NiO₂ (P6₃mc), atomically thin sheet, 2 ML by HSEsol => calculated electronic band gap 2.80 eV
La₂Ir₂Pt₂P₃(100) slab (I4̄m2), 6.1 Å thick film by PBEsol => calculated electronic band gap 0.00 eV